Task: estimate the r²SCAN result for KGaSnS<sub>4</sub> (I-4, No. 82).
Answer: ΔH<sub>f</sub> -0.88 eV per atom

Q: What does MACE-MPA-0 (machine-learned potential) give for Ba2Mg4PdPt (Pm)?
A: The ΔH<sub>f</sub> is -0.51 eV per atom.

Task: estimate the MACE-MPA-0 (machine-learned potential) result for HfMn<sub>2</sub>AsP (P4/nmm, No. 129).
Answer: ΔH<sub>f</sub> -0.56 eV per atom

Task: estimate the HSE result for MnCoNbSi2 (No. 119) (remark: not the ground state; doubtful: it includes the strain energy of another functional's geometry).
Answer: ΔH<sub>f</sub> -0.28 eV per atom